DFT results

| Compound | Case | Theory | Remark | E_B(Ga 2p3/2) − E_B(substrate Ga 2p3/2) [eV] |
|---|---|---|---|---|
| amorphous InGaZnO4 with 6.9 OH groups/nm² | surface Ga atom (bonded to 3 O, and to N of the adsorbate; 1.4 Å below the adsorbate-free surface's top heavy atom) beside the adsorbed product of the step O-H* + O-Hf(NEtMe)3* → (O)2Hf(NEtMe)2* + HNEtMe (earlier: Hf(NEtMe)4 binds at O-H and loses NEtMe as HNEtMe), surface coverage 0.86 nm⁻² | PBEsol ΔSCF on r²SCAN+rVV10 geometries | its lab check passed, but had no case like this; one small patch, and a learned potential made the glass; the surface is metastable, as it has a lower form; the product may have lower forms | 0.91 |
| clean β-Ga2O3(010) surface | surface Ga atom (bonded to 4 O; level with the adsorbate-free surface's top heavy atom; one of 2 alike) beside intact adsorbed acetic acid, surface coverage 0.73 nm⁻² | HSE06 ΔSCF on r²SCAN+rVV10 geometries | its lab check passed, but had no case like this; the surface is metastable, as it has a lower form; at best metastable, as a reacted form is lower; a bond of the surface opens | 0.01 |